hydroxylated m-HfO2(-111) with terminal and bridging OH coverages of 2.3 and 2.3 nm⁻², C atom (in C8H20HfN2; bonded to 2 H, N and C; one of 4 alike) of the adsorbed product of the step O-H* + O-Hf(NEt2)3* → (O)2Hf(NEt2)2* + HNEt2 (earlier: Hf(NEt2)4 binds at O-H and loses NEt2 as HNEt2), adsorption density 0.76 nm⁻² by HSE06 ΔSCF on r2SCAN+rVV10 geometries (remark: not checked against measurements; the product may have lower forms) -> core-level C 1s binding-energy shift (relative to C bonded to 2 H, N and C in gaseous Hf(NEt2)4, a mean over 8 such atoms) -0.56 eV
dried amorphous SiO2, with strained, exposed Si and 1.4 free OH per nm², C atom (bonded to 3 H and O; C-O 1.48 Å) of intact adsorbed SiPh(OMe)3, coverage 0.69 per nm² by HSE06 ΔSCF on r2SCAN+rVV10 geometries (remark: not checked against measurements; one small patch, and a learned potential made the glass; the surface is metastable, as it has a lower form; at best metastable, as a reacted form is lower) -> core-level C 1s binding-energy shift (relative to C bonded to 3 H and O in gaseous SiPh(OMe)3, 1.42 Å from its heavy neighbour) 0.86 eV